At the r²SCAN+rVV10 with HSE06 band edges level, P63/mmc InSe(0001) on P-3m1 La2O3(0001) shows a VBO (InSe − La2O3) of 0.548 eV and a CBO (InSe − La2O3) of -3.60 eV.
According to r²SCAN+rVV10 with HSE06 band edges, SrIn2O4(001) (Pnma) on an AgScO2(01-12) (R-3m) substrate has a VBO (SrIn2O4 − AgScO2) of -0.910 eV and a CBO (SrIn2O4 − AgScO2) of -0.944 eV.
According to r²SCAN+rVV10 with HSE06 band edges, BaH2(100) (Pnma) on an AgGaTe2(101) (I-42d) substrate has a VBO (BaH2 − AgGaTe2) of -1.17 eV and a CBO (BaH2 − AgGaTe2) of 1.66 eV.
At the HSE06 + spin-orbit coupling level, the AlAs0.4375Sb0.5625–GaAs0.4375Sb0.5625 heterointerface (substrate: InP(001)) shows a CBO (GaAs0.4375Sb0.5625 − AlAs0.4375Sb0.5625) of -0.333 eV, a VBO (AlAs0.4375Sb0.5625 − GaAs0.4375Sb0.5625) of -0.454 eV, a calculated bandgap of AlAs0.4375Sb0.5625 of 1.48 eV and a calculated bandgap of GaAs0.4375Sb0.5625 of 0.693 eV.
At the r²SCAN+rVV10 with HSE06 band edges level, R-3m RbLuO2(10-11) on P42/mnm SnO2(110), fit 2 shows a VBO (RbLuO2 − SnO2) of 0.623 eV and a CBO (RbLuO2 − SnO2) of 2.94 eV.
At the r²SCAN+rVV10 level, YbPd(110) (Pm-3m) deposited on ThRh3(110) (Pm-3m) shows an interface separation energy of 3.33 J m⁻², a minimum interfacial distance of 2.63 angstrom and an interfacial contact potential of -1.04 eV.
At the r²SCAN+rVV10 level, TiN(100) (Fm-3m) deposited on RbAu(100) (Pm-3m), fit 3 (remark: this method failed a lab check: work of separation) shows an interface separation energy of 0.579 J m⁻².
According to r²SCAN+rVV10, Sn(110) (I41/amd) deposited on Ir3Ge7(110) (Im-3m) has an interface separation energy of 1.77 J m⁻², a minimum interfacial distance of 2.59 angstrom and an interfacial contact potential of -0.217 eV.
According to r²SCAN+rVV10, FePt(001) (P4/mmm) deposited on NiSi(001) (Pnma) has an interface separation energy of 4.26 J m⁻², a minimum interfacial distance of 2.28 angstrom and an interfacial contact potential of -0.0271 eV.
At the a dielectric-dependent hybrid + spin-orbit coupling level, the Ba0.5Pb0.5TiO3–KTa0.25Nb0.75O3 heterointerface (substrate: Ba0.5Pb0.5Zr0.5Ge0.5O3(001)) shows a VBO (Ba0.5Pb0.5TiO3 − KTa0.25Nb0.75O3) of 0.677 eV, a calculated bandgap of Ba0.5Pb0.5TiO3 of 2.62 eV and a calculated bandgap of KTa0.25Nb0.75O3 of 2.96 eV.
According to r²SCAN+rVV10, Fm-3m NaBr(100) on P4/nmm LaOBr(001) has an interface separation energy of 0.364 J m⁻², a minimum interfacial distance of 2.87 angstrom and an interface dipole Δ of -0.369 eV.
According to r²SCAN+rVV10, C2/m As2Te3(100) on P21/c Ba2TiO4(10-1) has an interface separation energy of 0.378 J m⁻², a minimum interfacial distance of 2.74 angstrom and an interface dipole Δ of 0.333 eV.
At the r²SCAN+rVV10 with HSE06 band edges level, KrF2(101) (I4/mmm) on a TiO2(110) (P42/mnm) substrate shows a VBO (KrF2 − TiO2) of -1.37 eV and a CBO (KrF2 − TiO2) of -0.105 eV.
According to r²SCAN+rVV10, RbNdO2(10-14) (R-3m) deposited on InAs(110) (F-43m) has an interface separation energy of 0.577 J m⁻², a minimum interfacial distance of 2.09 angstrom and an interface dipole Δ of -2.06 eV.
According to r²SCAN+rVV10, TiSi(110) (Pnma) deposited on InGaAs2(100) (P-4m2) [zincblende (110)] (remark: this method failed a lab check: work of separation) has an interface separation energy of 1.45 J m⁻².
According to r²SCAN+rVV10 with HSE06 band edges, Bi2TeO5(100) (Aem2) on a Si(100) (Fd-3m) substrate has a VBO (Bi2TeO5 − Si) of -1.17 eV and a CBO (Bi2TeO5 − Si) of 0.801 eV.
At the r²SCAN+rVV10 level, Xe(110) (Fm-3m) deposited on ScVO4(100) (I41/amd) shows an interface separation energy of 0.195 J m⁻², a minimum interfacial distance of 3.42 angstrom and an interface dipole Δ of -0.537 eV.
At the r²SCAN+rVV10 level, PtAs2(110) (Pa-3) deposited on MoSe2(0001) (P63/mmc) shows an interface separation energy of 0.334 J m⁻², a minimum interfacial distance of 3.05 angstrom and an interface dipole Δ of 0.0141 eV.
At the r²SCAN+rVV10 level, ZnS(100) (F-43m) deposited on Ag2ZnSnS4(001) (I-42m) shows an interface separation energy of 1.21 J m⁻², a minimum interfacial distance of 2.43 angstrom and an interface dipole Δ of 1.13 eV.
At the r²SCAN+rVV10 with HSE06 band edges level, AgCl(100) (Fm-3m) on a SrP(10-10) (P-62m) substrate shows a VBO (AgCl − SrP) of -1.21 eV and a CBO (AgCl − SrP) of 0.0173 eV.
According to r²SCAN+rVV10 with HSE06 band edges, F-43m ScNiBi(110) on Fd-3m Si(110) has a VBO (ScNiBi − Si) of 0.594 eV and a CBO (ScNiBi − Si) of -0.318 eV.
At the r²SCAN+rVV10 level, TaB2(10-11) (P6/mmm) deposited on TiTc(110) (Pm-3m), fit 3 shows an interface separation energy of 4.36 J m⁻², a minimum interfacial distance of 2.09 angstrom and an interfacial contact potential of -0.107 eV.
According to r²SCAN+rVV10, SiC(111)B (F-43m) deposited on GaN(0001)A (P63mc), fit 2 has an interface separation energy of 6.59 J m⁻², a minimum interfacial distance of 1.94 angstrom and an interface dipole Δ of 0.194 eV.
At the HSE06 with r²SCAN's spin-orbit shift level, a CaI2/PtTeSe heterobilayer shows a calculated bandgap of PtTeSe of 1.13 eV and a calculated bandgap of CaI2 of 4.65 eV.